{"formula": "α-quartz silica", "case": "substitutional fluorine on the oxygen site neighboring substitutional phosphorus on the silicon site, energetically preferred configuration in each charge state", "xc": "r2SCAN", "remark": "not checked against measurements", "trap level Et − Ev (0/2-) [eV]": 6.45, "pressure coefficient of ε(0/-2) − EV [meV/GPa]": -40, "pressure derivative of the (0/-2) level depth below the conduction-band minimum [meV/GPa]": 133}
{"formula": "the aqueous cleavage of the Si-H bond of Si(SiH3)(OH)2-H (a cluster model of silicon) by HF2⁻", "case": "3 further explicit waters, etchant at 1 mol/L, associative path", "xc": "r2SCAN-D4/SMD//B3LYP-D4", "remark": "this method missed its lab check; the change with temperature is unreliable", "log10 of the Eyring rate constant per bond (s⁻¹) at 80 °C and 1 M etchant": 5.1}
{"formula": "IGZO", "sg": "No. 10", "case": "substitutional chromium on the gallium site, ordered cations, spin moment of 1 μB in the +2 charge state and 2 μB in the +1 charge state", "xc": "HISS", "remark": "such barriers missed their lab check, and real ones can be far lower", "classical electron-capture energy barrier from the crossing of the configuration-coordinate curves, initial charge +2 [eV]": 1.07, "non-radiative electron-capture barrier by Marcus theory, starting from charge state +2 [eV]": 1.16, "classical hole trapping barrier from configuration-coordinate potential energy curves, defect charge +1 before capture [eV]": 0.10, "hole capture barrier from Marcus theory (initial charge state +1) [eV]": 0.10}
{"formula": "amorphous Si3N4 with 4.3 NH2 and 4.3 NH per nm²", "case": "tris(dimethylamino)(methyl)silane adsorbed, 1.16 nm² cell", "xc": "transition-state theory on ωB97M-V//r2SCAN+rVV10", "remark": "not checked against measurements; one patch of a glass that a learned potential made; the slab has a lower form", "Arrhenius Ea for molecular desorption at 250 °C [eV]": 0.77, "log10(k_des/s⁻¹) for molecular desorption at 150 °C": 9.2, "log10(k_des/s⁻¹) for molecular desorption at 250 °C": 11.0, "log10(k_des/s⁻¹) for molecular desorption at 350 °C": 12.2, "log10(k_des/s⁻¹) for molecular desorption at 450 °C": 13.0}
{"formula": "NO(ads) on clean Ni(111)", "case": "molecular adsorption, coverage 1.20 nm⁻²", "xc": "RPBE", "remark": "the same calculation in r2SCAN+rVV10 missed its lab check", "adsorption energy (negative if bound) [eV]": -2.00}
{"formula": "ZrNi₂Al₅", "sg": "No. 139", "case": "J ⟂ [11̄0] within the (110) surface plane, single crystal, Fuchs-Sondheimer-type diffuse surfaces with p = 0", "xc": "r2SCAN + a Boltzmann size-effect model", "remark": "not checked against measurements; its bulk resistivity comes from a calculation that missed its lab check", "square-wire resistivity at 295 K and 5 nm linewidth [uOhm cm]": 115, "square-wire resistivity at 295 K and 10 nm linewidth [uOhm cm]": 71.2, "square-wire resistivity at 295 K and 20 nm linewidth [uOhm cm]": 48.5}
{"formula": "the gas-phase dissociation HfH2F2 → HfHF2 + H", "xc": "ωB97M-V//ωB97X-D3(BJ)", "remark": "not checked against measurements", "bond cleavage energy at 0 K [eV]": 3.46}
{"formula": "vacancy-compensated La-doped Hf₀.₅Zr₀.₅O₂ (monoclinic, P21/c) with 6.25% La on cation sites and 1.56% vacancies on O sites", "case": "polar-phase (001) in-plane lattice, ε∥ = -1%, this phase in its lowest-energy epitaxial orientation, single quasirandom Hf₁₅Zr₁₅La₂O₆₃ supercell", "xc": "PBEsol", "remark": "not checked against measurements", "orientationally averaged static dielectric constant, clamped cell": 19.6, "static permittivity normal to the film at fixed strain, with its long axis along the film's normal and its twofold axis in the film's plane": 16.8, "one third of the trace of the optical dielectric tensor": 5.15, "smallest principal static relative permittivity, strain-clamped": 16.5, "intermediate principal static κ at fixed strain": 20.7, "highest principal component of the static clamped-strain permittivity": 21.6}
{"formula": "AlI₃* on Al/Ni-terminated NiAl(110)", "xc": "rev-vdW-DF2", "change in zero-point energy upon adsorption [eV]": 0.01, "q_Bader(ads) [e]": 0.01, "adsorption-induced work function shift Δφ for a surface area of 0.94 nm² per adsorbate [eV]": 0.08, "harmonic ν_max of the adsorbate [1/cm]": 314}
{"formula": "titanium disilicide", "sg": "No. 63", "case": "boron interstitial defect", "xc": "LAK + defect scattering theory", "remark": "not checked against measurements", "orientationally averaged specific residual resistivity (dilute limit) [μΩ cm per at.%]": 12.7}
{"formula": "one Sb atom on free-standing pristine monolayer 1H-WS2", "xc": "RPBE on r2SCAN+rVV10 geometries", "remark": "not checked against measurements; assumes that the spin changes freely", "barrier to cross the sheet from its landing position [eV]": 8.48}
{"formula": "H-covered Ge(001)-2×1 with one P atom in place of the first atom's dimer partner", "case": "reaction H* + H* → H2(g) (recombinative desorption) at neighbouring atoms of two dimers in one row (Ge-H and Ge-H), H-free P, 2.56 nm² cell", "xc": "transition-state theory on rev-vdW-DF2//r2SCAN+rVV10", "remark": "r2SCAN+rVV10 missed its lab check on barriers", "log10(k/s⁻¹) at 300 °C": 2.1, "log10(k/s⁻¹) at 400 °C": 3.7, "log10(k/s⁻¹) at 500 °C": 5.0}